antiferrodistortive TiSrO3, technetium-on-titanium substitution, charge -1, spin 1, about C2h symmetry, nucleus: O with 1 Ti at 1.93 Å, 1 Tc at 1.98 Å and 2 Sr at 2.68 to 2.69 Å, 1.98 Å from the atom with the most spin, mean of 2 alike by DD-PBE0 on HSE06 geometries (remark: some of the distortion may be the host's own) → isotropic part of the ¹⁷O hyperfine tensor 0.69 MHz, A_dip(¹⁷O) (A∥ = A_iso + 2A_dip) 3.33 MHz, ¹⁷O quadrupolar coupling constant CQ -2.29 MHz, net spin within the atom's Voronoi cell 0.098 electrons